DFT results

r2SCAN+rVV10+SOC run on Ce2N2Se [P-3m1], -1% biaxial strain in the (0001) plane finished: theoretical lowest direct bandgap = 1.140 eV